1. 10^20.4 cm⁻³ Ta-doped WS2 from growth at 600 °C and anion share 0.3: r2SCAN (remark: an upper limit) log₁₀ of the concentration of compensating charges in cm⁻³ 12